Computed values

compound; symmetry; system; method; remark; result
In7Pb2; P-31m; -; r2SCAN+SOC; -; density of states N(E) averaged over approximately E_F ± 0.4 eV 0.458 states/eV per atom
Ba3Lu2O7; I4/mmm; -; HSE; -; "density of states N(E) averaged over approximately E_F ± 0.4 eV 0.677 states/eV per atom; G_VRH 41.55 GPa; modulus of elasticity (Hill average) 109.2 GPa; elastic stiffness c11 177.3 GPa; elastic stiffness c12 52.11 GPa; elastic stiffness c13 62.86 GPa"
delta-InNi; No. 221; -; r²SCAN; -; "density of states N(E) averaged over approximately E_F ± 0.4 eV 0.470 states/eV per atom; highest zone-center phonon frequency of the computed cell 203.6 1/cm"
Mg2CdSc6Zn3; Cmmm; -; r²SCAN; -; density of states N(E) averaged over approximately E_F ± 0.4 eV 0.805 states/eV per atom
Ti2CaSe5; No. 5; -; vdW-DF3-opt1; -; density of states N(E) averaged over approximately E_F ± 0.4 eV 0.240 states/eV per atom
NiCd5O6; No. 12; -; AM05; -; "density of states N(E) averaged over approximately E_F ± 0.4 eV 0.412 states/eV per atom; spin polarization near the Fermi level -37.83 %; largest on-site spin moment 1.525 μ_B"
Hf5Sc; No. 189; -; r²SCAN; -; "density of states N(E) averaged over approximately E_F ± 0.4 eV 0.758 states/eV per atom; highest zone-center phonon frequency of the computed cell 214.2 1/cm"
CuRh2Zr3; No. 123; -; r2SCAN+rVV10; -; density of states N(E) averaged over approximately E_F ± 0.4 eV 0.797 states/eV per atom
TaSeS; No. 10; -; r²SCAN; -; density of states N(E) averaged over approximately E_F ± 0.4 eV 0.445 states/eV per atom
ordered Sr0.25Ca0.75AuSb; No. 42; -; r²SCAN; -; "density of states N(E) averaged over approximately E_F ± 0.4 eV 0.250 states/eV per atom; highest zone-center phonon frequency of the computed cell 184.6 1/cm"
Sn4Te5Se3; P3m1; -; BEEF-vdW; -; density of states N(E) averaged over approximately E_F ± 0.4 eV 0.588 states/eV per atom
InNaBa2; No. 71; -; r²SCAN; -; density of states N(E) averaged over approximately E_F ± 0.4 eV 0.906 states/eV per atom
MoZr4HfN6; No. 156; -; r2SCAN-L; -; density of states N(E) averaged over approximately E_F ± 0.4 eV 0.423 states/eV per atom
ScY3C2; No. 166; -; HSE12s; -; "density of states N(E) averaged over approximately E_F ± 0.4 eV 0.550 states/eV per atom; G_VRH 38.83 GPa; modulus of elasticity (Hill average) 98.85 GPa; elastic stiffness c11 179.0 GPa; elastic stiffness c12 49.73 GPa; elastic stiffness c13 23.63 GPa"
AlMg2B6; No. 166; -; BEEF-vdW; -; "density of states N(E) averaged over approximately E_F ± 0.4 eV 0.170 states/eV per atom; energy relative to the composition-weighted average of AlB2 and MgB2 in their P6/mmm forms -22.26 meV/atom"
ordered ZrSe0.75S0.25; No. 107; -; optB88-vdW; -; density of states N(E) averaged over approximately E_F ± 0.4 eV 0.630 states/eV per atom
NbTi2Zr3N6; No. 12; -; GGA-PBEsol; -; "density of states N(E) averaged over approximately E_F ± 0.4 eV 0.412 states/eV per atom; G_VRH 169.3 GPa; modulus of elasticity (Hill average) 423.8 GPa; highest zone-center phonon frequency of the computed cell 610.9 1/cm; energy relative to the composition-weighted average of ZrNbN2 and ZrTiN2 in their P4/mmm forms -6.565 meV/atom; ν_H 0.251"
ordered Sn0.375Si0.375Ge0.25; No. 8; -; r2SCAN+SOC; -; density of states N(E) averaged over approximately E_F ± 0.4 eV 0.049 states/eV per atom
Hf2TaVS4Se4; C2/m; -; r2SCAN+D3(BJ); -; "density of states N(E) averaged over approximately E_F ± 0.4 eV 0.237 states/eV per atom; spin polarization near the Fermi level 71.74 %; highest zone-center phonon frequency of the computed cell 342.4 1/cm; largest on-site spin moment 1.795 μ_B"
CrC4; No. 58; using the CrB4 cell parameters; SCAN+rVV10; -; density of states N(E) averaged over approximately E_F ± 0.4 eV 0.363 states/eV per atom
antiperovskite PtCr3N; -; -; r²SCAN; "not the ground state; doubtful"; density of states N(E) averaged over approximately E_F ± 0.4 eV 1.218 states/eV per atom
NbScGe; No. 129; -; r²SCAN; -; density of states N(E) averaged over approximately E_F ± 0.4 eV 0.720 states/eV per atom
GaAgPtPd; No. 139; -; GGA-PBEsol; -; "density of states N(E) averaged over approximately E_F ± 0.4 eV 0.269 states/eV per atom; G_VRH 55.43 GPa; modulus of elasticity (Hill average) 150.3 GPa; highest zone-center phonon frequency of the computed cell 228.9 1/cm; energy relative to the composition-weighted average of Pt2AgGa and Pd2AgGa in their P4/mmm forms -12.55 meV/atom; ν_H 0.356"
AgZnPd4Pt4; No. 12; -; LDA; -; density of states N(E) averaged over approximately E_F ± 0.4 eV 1.225 states/eV per atom
Al4Ga3ZnFe4; No. 44; -; EV93; -; density of states N(E) averaged over approximately E_F ± 0.4 eV 0.622 states/eV per atom
CaY2Au3; P4/mmm; -; optB88-vdW; -; density of states N(E) averaged over approximately E_F ± 0.4 eV 0.627 states/eV per atom
RuNb3; No. 12; -; GGA-PBEsol; -; density of states N(E) averaged over approximately E_F ± 0.4 eV 0.640 states/eV per atom
WSi5C6; No. 21; -; GGA-PBEsol; -; "density of states N(E) averaged over approximately E_F ± 0.4 eV 0.397 states/eV per atom; G_VRH 116.9 GPa; modulus of elasticity (Hill average) 296.6 GPa; ν_H 0.269; longitudinal acoustic velocity (polycrystalline average) 8.560 km/s; transverse sound velocity v_t of the polycrystalline aggregate 4.814 km/s"
Hf2ScLuGe8; No. 8; -; r²SCAN; -; "density of states N(E) averaged over approximately E_F ± 0.4 eV 0.274 states/eV per atom; highest zone-center phonon frequency of the computed cell 255.3 1/cm; energy relative to the composition-weighted average of ScHfGe4 and LuHfGe4 in their Amm2 forms 2.827 meV/atom"
CrV3B2; No. 42; -; LAK; -; density of states N(E) averaged over approximately E_F ± 0.4 eV 0.599 states/eV per atom
TiTa2CN2; No. 40; -; r²SCAN; -; density of states N(E) averaged over approximately E_F ± 0.4 eV 0.385 states/eV per atom
Ag5Si; Amm2; -; GGA-PBEsol; -; density of states N(E) averaged over approximately E_F ± 0.4 eV 0.326 states/eV per atom